calcium tellurate (P2/c, No. 13), magnesium at the calcium position, 1 out of 8 by PET-OMAD-S+D3(BJ) (machine-learned potential) => ΔE_sub 1.5 eV
Fe8Co2Si (C2/m, No. 12), (100) surface, d_slab = 13.7 Å by r2SCAN => work function Φ 4.4 eV
antifluorite magnesium methanide, manganese at the magnesium position, 1 out of 32 by HSE06 (remark: doubtful: it includes the strain energy of another functional's geometry) => ΔE_sub 0.3 eV
InAl3As3Sb (P3m1), (11-20) surface, 8.3 Å film by r2SCAN => surface energy 0.6 J/m2
tin ditelluride (P-3m1, No. 164), (10-11) surface, d_slab = 9.3 Å by PBEsol => calculated band gap 0.0 eV
Au4ZnGe (Fddd, No. 70), (010) surface, d_slab = 4.5 Å by PBEsol => work function Φ 5.0 eV
In2MnZr2S6 (C2/m) by PBEsol+DMFT (remark: not the ground state) => maximum long-time d-shell magnetic moment in the paramagnetic phase 4.734 μ_B, largest instantaneous d-shell magnetic moment 4.762 μ_B
Zr2Pd3Te10 (P-1, No. 2), neutral palladium on the tellurium site (site 1 of 5), 30-atom simulation cell by r²SCAN+rVV10 => density of states within about 0.4 eV of the Fermi energy 0.409 states/eV per atom
NaLaNiWO6 (P21/m, No. 11) by PBEsol+DMFT => maximum long-time d-shell magnetic moment in the paramagnetic phase 1.826 μ_B, largest instantaneous d-shell magnetic moment 1.881 μ_B
Cr3Se4 (P-1, No. 2), vanadium at the chromium position (site 1 of 2), 1 out of 12 by HSEsol => net spin magnetic moment per cell 1 μ_B, largest atomic spin magnetic moment 3.446 μ_B
MgPdGa (I4mm), (100) surface, 6.5 Å film by WC (remark: doubtful) => density of states within about 0.2 eV of the Fermi energy 0.363 states/eV per atom
YLu2Ni3In3 (Amm2, No. 38) by r2SCAN => cell volume per atom 19 Å³ per atom
Ti2SbTe2 (R-3m) by rVV10 => cell volume per atom 26 Å³ per atom
Hf2Zr2S7Se (P3m1, No. 156), phosphorus at the sulfur position (site 1 of 7), 1 out of 28 by PBEsol+SOC (remark: doubtful: the moment doesn't fit the electron count, so bands are partly filled on this k-mesh) => net spin magnetic moment per cell 0.527 μ_B, largest atomic spin magnetic moment 0.061 μ_B, maximum absolute local orbital moment 0.003 μ_B
Mn2CoRh5Al8 (I4/mmm, No. 139) by r2SCAN => magnetization M 0.3 μB/atom
V5Al3 (I4/mmm, No. 139), (100) surface, d_slab = 3.7 Å by HISS => calculated band gap 0.0 eV
Hf2CuIn (I4/mmm), (100) surface, 8.8 Å film by r2SCAN => calculated band gap 0.0 eV
dipotassium sulfite (P-3m1, No. 164), chlorine at the oxygen position, 1 out of 18 by HSE06 (remark: doubtful: it includes the strain energy of another functional's geometry) => ΔE_sub 2.0 eV
VRh8 (I4/mmm, No. 139) by PBEsol => E_f -0.2 eV per atom
Cr3NAs (I4/mcm, No. 140) by PBEsol (remark: doubtful) => magnetization M 0.1 μB/atom
LiHfZrN3 (C2/m, No. 12) by PBEsol (remark: doubtful: it relaxed to a cell whose proportions differ from the given one's by over 8%) => conduction-band effective mass 0.62 m_e
Sr2NiCuSb2 (P-6m2, No. 187), iron at the nickel position, 1 out of 4 by PBEsol (remark: doubtful) => density of states within about 0.4 eV of the Fermi energy 0.455 states/eV per atom
In3Al3As4Sb2 (Cm, No. 8), lead at the indium position (next to 2 As and 2 Sb), 1 out of 9 by r²SCAN+D3(BJ) (remark: doubtful: it includes the strain energy of another functional's geometry) => ΔE_sub 1.3 eV
Pt2AgGa2 (P4/mbm, No. 127), (100) surface, d_slab = 3.7 Å by r²SCAN+SOC (remark: doubtful) => work function Φ 4.9 eV
Ba8ZnGa2 (C2/m, No. 12) by PET-OMat-S (machine-learned potential) => E_f -0.2 eV per atom
VGe2O6 (C2/c) by PBEsol+DMFT => maximum long-time d-shell magnetic moment in the paramagnetic phase 0.975 μ_B, largest instantaneous d-shell magnetic moment 1.520 μ_B
Mn5ZnGa2 (I4/mmm, No. 139) by MACE-MPA-0 (machine-learned potential) (remark: without LO-TO splitting) => top zone-centre optical mode 241 1/cm
In2AlGaSe4 (P1) by PET-OMat-S (machine-learned potential) => cell volume per atom 29 Å³ per atom
SrAgGa6 (P4/mmm, No. 123) by LDA (remark: doubtful: it includes the strain energy of another functional's geometry) => E_f -0.3 eV per atom
RbF2 (I4/mmm, No. 139), barium at the rubidium position, 1 out of 8 by PBEsol => density of states within about 0.4 eV of the Fermi energy 0.846 states/eV per atom
V8Ir (I4/mmm, No. 139), (100) surface, d_slab = 13.3 Å by PBEsol => density of states within about 0.2 eV of the Fermi energy 1.148 states/eV per atom
GaAlSb2 (Pmn21) by PBEsol => wavenumber of the lowest-lying optical phonon at the Brillouin zone centre (negative if imaginary) 39.00 1/cm